Simulation summary

C7H19Cl2N3OPtS [Cc] by r2SCAN+rVV10 → per-atom electron population of the occupied N(2p) states 3.5, band center ε_2p − E$_{VBM}$ of occupied N states -4.58 eV, per-atom electron population of the occupied H(1s) states 0.6, band center ε_1s − E$_{VBM}$ of occupied H states -5.63 eV, per-atom electron population of the occupied Pt(5d) states 8.6, band center ε_5d − E$_{VBM}$ of occupied Pt states -2.13 eV
RbRhUS$_{3}$ [Cmcm] by r2SCAN → per-atom electron population of the occupied Rb(4p) states 6.0, normalized first moment of the occupied Rb 4p projected density of states about E$_{F}$ -11.49 eV, per-atom electron population of the occupied Rh(4d) states 8.1, normalized first moment of the occupied Rh 4d projected density of states about E$_{F}$ -2.43 eV, per-atom electron population of the occupied U(6d) states 2.8, per-atom electron population of the occupied U(5f) states 2.9
AcSbO$_{4}$ [P2$_{1}$/c] by r2SCAN → per-atom electron population of the occupied Sb(5p) states 1.1, band center ε_5p − E$_{VBM}$ of occupied Sb states -4.26 eV, per-atom electron population of the occupied O(2p) states 4.9, band center ε_2p − E$_{VBM}$ of occupied O states -1.95 eV
YbFeRhGe$_{2}$ [I-4m2] by r2SCAN → per-atom electron population of the occupied Rh(4d) states 8.4, normalized first moment of the occupied Rh 4d projected density of states about E$_{F}$ -3.00 eV, per-atom electron population of the occupied Ge(4s) states 1.3, normalized first moment of the occupied Ge 4s projected density of states about E$_{F}$ -9.49 eV, per-atom electron population of the occupied Ge(4p) states 2.9, normalized first moment of the occupied Ge 4p projected density of states about E$_{F}$ -3.58 eV
Y2Co3NiAs4 [P-4m2] by r2SCAN → per-atom electron population of the occupied Y(4d) states 2.2, per-atom electron population of the occupied Co(3d) states 8.0, normalized first moment of the occupied Co 3d projected density of states about E$_{F}$ -1.99 eV, per-atom electron population of the occupied Ni(3d) states 8.9, normalized first moment of the occupied Ni 3d projected density of states about E$_{F}$ -2.07 eV, per-atom electron population of the occupied As(4s) states 1.6
CsK2Sb [Fm-3m] by r2SCAN+rVV10 → per-atom electron population of the occupied Sb(5p) states 4.8, band center ε_5p − E$_{VBM}$ of occupied Sb states -0.41 eV
NiHfTe$_{2}$ [Cmce] by r2SCAN+rVV10 → per-atom electron population of the occupied Te(5p) states 4.3, normalized first moment of the occupied Te 5p projected density of states about E$_{F}$ -3.36 eV
YCrFeSi2 [I-4m2] by r2SCAN → per-atom electron population of the occupied Si(3p) states 3.1, normalized first moment of the occupied Si 3p projected density of states about E$_{F}$ -3.29 eV